Simulation summary

Q: What does hybrid DFT (HSE06) give for monoclinic Rb2HgZn2Se4 [C2/m]?
A: The computed band-gap energy is 1.54 eV.

Task: estimate the DFT (r2SCAN) result for V5W4Ru [P4/mmm].
Answer: formation enthalpy -0.16 eV per atom

Task: estimate the hybrid DFT (HSE06) result for hexagonal SrPt3Si2 [P63/mmc].
Answer: computed band-gap energy 0.00 eV

Task: estimate the DFT (r2SCAN) result for cubic Pd7Ag [Fm-3m].
Answer: nearest-neighbour bond length d(Pd–Ag) 2.78 angstrom and nearest-neighbour Pd–Pd distance 2.78 angstrom